Simulation summary

formula, symmetry, experimental value, method, remark, result
Mn₂TaAs₂F₃, No. 8, -, r2SCAN+rVV10, -, formation energy -1.61 eV per atom
Y2O3, R-3, Y2O3 (Ia-3): band gap 5.6 eV (approximate value), HSE, -, computed band gap 5.73 eV
RbCoCl₃, No. 123, -, r2SCAN+rVV10, -, magnetic moment 0.00 μB per atom
GaHf₄Se₈, No. 216, -, GGA-PBE, -, magnetic moment 0.00 μB per atom
HoAgSe₂, No. 156, -, HSE, 4f levels left out, computed band gap 2.61 eV
CrRh, No. 123, -, r²SCAN, -, shear modulus 99 GPa; Young's modulus 251 GPa
UPS, No. 129, -, GGA-PBEsol, -, formation energy -1.19 eV per atom
ScTi₂BeC₄, No. 71, -, r²SCAN, -, volume 9.7 Å³ per atom
TlLaSe₂, No. 166, -, r2SCAN+rVV10, -, density 6.57 g/cm³; energy above competing phases -4 meV/atom; cohesive energy 4.64 eV/atom
Ca₅Sn, No. 140, -, GGA-PBE, -, volume 37.8 Å³ per atom
LiIrTe₄, No. 14, -, r²SCAN, -, computed band gap 0.00 eV
Cr3TiV2O12, P1, -, r2SCAN+U, -, formation energy -2.44 eV per atom
MgPO₃F, No. 148, -, r2SCAN+rVV10, -, shear modulus 37 GPa; Young's modulus 87 GPa
CuAs2Cl, C2/m, -, HSE, -, computed least direct gap 1.37 eV
V₂(BO₃)(CO₃), No. 155, -, r²SCAN, -, largest atomic moment 1.91 μB; magnetisation 0.62 T; size of the spin polarisation at Fermi level 100 %; lead of parallel spins over the best other order 8 meV per magnetic atom
CsClO₄·H₂O, No. 5, -, HSE, -, computed band gap 7.72 eV